- wurtzite GaN in P63mc, Sc on Ga's site next to a vacancy of Ga, charge -1, spin 1, about Cs symmetry, nucleus: Sc with 4 N at 1.97 to 2.16 Å, part of the defect, 4.56 Å from the atom with the most spin: r2SCAN on HSE06 geometries (remark: transition-metal guests' couplings missed their lab check) isotropic ⁴⁵Sc hyperfine coupling a -0.45 MHz, axial ⁴⁵Sc hyperfine coupling b (A∥ = a + 2b) 1.08 MHz
- bare Ir(111), C atom (in C8H20N2Si; bonded to N and 3 C; C-N 1.51 Å, C-C 1.52 to 1.53 Å) of reacted SiH2(NHtBu)2 (split into C8H20N2Si (on Ir) and 2 × H (on Ir)), coverage 0.63 per nm²: PBEsol ΔSCF on r2SCAN+rVV10 geometries (remark: not checked against measurements; other products may be lower) core-level C 1s binding-energy shift (relative to C bonded to N and 3 C in gaseous SiH2(NHtBu)2, after adding the adsorbate-free surface's work function) -0.07 eV